Computed values

Within r2SCAN meta-GGA, caesium aluminium hydride (CsAlH₄) (space group Pnma) is found to have a bulk modulus B of 10 GPa.